formula	symmetry	case	theory	remark	result
Si2CGe	P3m1	B substituting for C (site 1 of 2), 1 in 8	DFT (PBEsol)	-	electronic DOS in a window of about ±0.4 eV centered on the Fermi energy 0.150 states/eV per atom
Bi₄Sb₄Te₅Se₇	P2/m	-	DFT-LDA	doubtful: it includes the strain energy of another functional's geometry	ΔH_mix relative to BiSbTe₃ (C2/m) and BiSbSe₃ (C2/m) -4.214 meV per atom
ZrGeSi₄N₈	Pm	-	GFN1-xTB (tight binding)	-	B_0 126 GPa
tin carbide (SnC)	P6₃mc	(10-10) face, H-terminated 6.2 Å slab	vdW-DF-C09	-	computed energy gap 2.36 eV